First-principles data

Calculations on half-Heusler lithium zinc nitride (+1% strain along the [111] axis, no transverse cell relaxation) with DFT (PBEsol) (remark: without LO-TO splitting) yield a top zone-centre optical mode of 478 1/cm.

With DFT (PBEsol), we obtain for rhombohedral AuAg₂Sr (R3m, No. 160) (remark: without LO-TO splitting) a top zone-centre optical mode of 166 1/cm.

With rev-vdW-DF2, we obtain for trigonal GeInSbSe (P3m1, No. 156) (cell parameters taken from GeGaSbSe) (remark: without LO-TO splitting) a top zone-centre optical mode of 258 1/cm.

Calculations on tetragonal Ru₂YGeSi (I4mm, No. 107) ((001) in-plane biaxial strain of +3%) with PET-OMat-S (machine-learned potential) (remark: without LO-TO splitting) yield a top zone-centre optical mode of 363 1/cm.

Calculations on Nd2AuZnSi2 (P-6m2) with SevenNet-0 (machine-learned potential) (remark: without LO-TO splitting) yield a top zone-centre optical mode of 291 1/cm.

With DFT (r2SCAN), we obtain for orthorhombic Bi₂Sr₂Se₇ (Imma, No. 74) (remark: without LO-TO splitting) a top zone-centre optical mode of 179 1/cm.

With DFT (PBEsol), we obtain for monoclinic SnSi₄ (C2/m, No. 12) (remark: without LO-TO splitting) a top zone-centre optical mode of 488 1/cm.

With HSEsol, we obtain for tetragonal FeLu₃Sb (P4/mmm, No. 123) (cell parameters taken from La₃FeSb) (remark: without LO-TO splitting) a top zone-centre optical mode of 167 1/cm.

Calculations on tetragonal AlGaInBAs₄ (I4̄, No. 82) (cell parameters taken from InGaAlBP₄) with DFT (PBEsol) (remark: without LO-TO splitting) yield a top zone-centre optical mode of 649 1/cm.

Calculations on monoclinic Cs₂SiS₃ (C2/m, No. 12) (uniaxial strain ∥ [010]: -2.25%) with DFT (PBEsol) (remark: without LO-TO splitting) yield a top zone-centre optical mode of 574 1/cm.

Calculations on LiAgAl2S4 (I-4) (on the lattice of LiAgAl2Se4) with DFT (PBEsol) (remark: without LO-TO splitting) yield a top zone-centre optical mode of 373 1/cm.

Calculations on trigonal AlZnAu₂Mg (P3m1, No. 156) with DFT (r2SCAN) (remark: without LO-TO splitting) yield a top zone-centre optical mode of 306 1/cm.

Calculations on CsH2As (C2) with r2SCAN+D4 (remark: without LO-TO splitting) yield a top zone-centre optical mode of 2048 1/cm.

Calculations on monoclinic TiHfCa₂Sb₄ (P2/m, No. 10) with DFT (r2SCAN) (remark: without LO-TO splitting) yield a top zone-centre optical mode of 212 1/cm.

With DFT (PBEsol), we obtain for monoclinic AuMgF₄ (P2₁/c, No. 14) (remark: without LO-TO splitting) a top zone-centre optical mode of 483 1/cm.

Calculations on orthorhombic Y₂Ga₂BN₅ (Imm2, No. 44) with MACE-MPA-0 (machine-learned potential) (remark: without LO-TO splitting) yield a top zone-centre optical mode of 781 1/cm.